First-principles data

r²SCAN molecular dynamics run on bare Pt(111), one impact of a neutral 14.3 eV Xe atom, incident at 45° from the normal, on a line that passes 0.94 Å from Pt at the top and 1.90 Å from Pt at the top, slab at 0 K, depths below the host's highest atom, negative above it (remark: one trajectory, not a mean) finished: kinetic energy of the slab (at 307.9 fs) = 2.24 eV
r²SCAN molecular dynamics run on bare monoclinic HfO2(-111), one impact of a neutral 50 eV Ar atom, incident along the normal, on a line that passes 0.80 Å from O 1.2 Å below the top and 1.59 Å from Hf 1.2 Å below the top, slab at 0 K, depths below the host's highest atom, negative above it (remark: one trajectory, not a mean) finished: kinetic energy of the slab (at 25.2 fs) = 11.88 eV, kinetic energy of the slab (at 30.4 fs) = 18.48 eV, kinetic energy of the slab (at 79.3 fs) = 18.65 eV, kinetic energy of the slab (at 173.9 fs) = 18.66 eV, kinetic energy of the slab (at 244.6 fs) = 16.40 eV, kinetic energy of the slab (at 384.7 fs) = 14.80 eV